DFT results

N_S in ordered In₀.₅Ga₀.₅S₀.₅Se₀.₅ in P6̄m2 (1 out of 8) was studied in PBE+D3(BJ), where its lattice parameter along the a axis equals 3.778 angstrom, its cell length c equals 15.93 angstrom, its avg. dopant–NN distance (3 neighbors) equals 1.973 angstrom and its volume change per atom equals -3.283 %.